First-principles data

Compound; Space group; Method; Absorption of a small sphere in water (400 to 700 nm) [μm²/μm³]; Absorption of a small sphere in water (700 to 1350 nm) [μm²/μm³]
Ta6CoGa2; P-62m; r2SCAN; 12; 4.0